Computed values

TiGeO4 in P21/c, Cr on Ti's site, in the growth that favours it most | r²SCAN with HSE06 band edges | energy of formation for net charge +2 with the electron chemical potential at the VBM: -0.79 eV | energy of formation for net charge +1 with the electron chemical potential at the VBM: -0.74 eV | energy of formation for net charge 0 with the electron chemical potential at the VBM: 0.18 eV
chantalite (CaAl2SiO4(OH)4), for T = 300 K | DFT-r2SCAN | 90% thermal conductivity accumulation frequency at 100 nm grain size: 343 cm⁻¹
Fe3B in No. 63 | r²SCAN + spin-orbit coupling | magneto-crystalline anisotropy energy density K_MCA: 0.25 MJ/m³ | anisotropy energy E_ani: 0.021 meV per magnetic atom | magnetic anisotropy field HK: 0.30 T | κ (magnetic hardness): 0.26 | upper bound on (BH)_max: 436 kJ/m³ [measured: Fe3B (phase not stated): magnetic anisotropy constant -0.3 MJ/m³ (298 K)]
CePu2PN5 in No. 140 | DFT-r2SCAN | zz component of the P electric-field-gradient tensor in its principal axis system: -1.46 ×10²¹ V/m² | P quadrupolar asymmetry parameter ηQ: 0.00
Hf3PtC in No. 63 | DFT-r2SCAN | zz component of the Pt electric-field-gradient tensor in its principal axis system: 35.6 ×10²¹ V/m² | Pt quadrupolar asymmetry parameter ηQ: 0.56
Ba2CaRuO6 in No. 225 | DFT-HSE06 | calculated VBM–CBM gap: 0.96 eV
Ca4BiSbS in No. 107, conduction electrons | HSE06 + spin-orbit coupling | thermopower S with 1e+18 carriers/cm³ at 300 K: -379 μV/K | thermopower S with 1e+19 carriers/cm³ at 300 K: -196 μV/K | thermopower S with 1e+20 carriers/cm³ at 300 K: -84 μV/K | thermopower S with 1e+21 carriers/cm³ at 300 K: -42 μV/K
V2Cu3Sb4 in No. 194 | r²SCAN + spin-orbit coupling | magneto-crystalline anisotropy energy density K_MCA: -0.10 MJ/m³ | anisotropy energy E_ani: -0.054 meV per magnetic atom
MgZn4S5 in P3m1, holes | HSE06 + spin-orbit coupling | maximum PF/τ at 300 K: 5.6 ×10¹⁰ W/(m K² s) | maximum PF/τ at 600 K: 17 ×10¹⁰ W/(m K² s) | maximum PF/τ at 900 K: 32 ×10¹⁰ W/(m K² s)
NaBO2 in No. 167, for T = 300 K | DFT-r2SCAN | heat-capacity-weighted anharmonic linewidth-to-frequency ratio in percent: 4.8
HfAu4Zn3 in No. 123 | DFT-r2SCAN | Au quadrupolar coupling constant CQ (absolute value): 43.9 MHz | frequency of the uppermost Au NQR line: 24.6 MHz
CoRhGe2 in Pmc21 | r²SCAN + spin-orbit coupling | orbital moment of Rh for c-axis magnetisation: 0.015 μB | orbital magnetic moment of cobalt with spins along the b axis: 0.055 μB | orbital magnetic moment of rhodium with spins along the b axis: 0.021 μB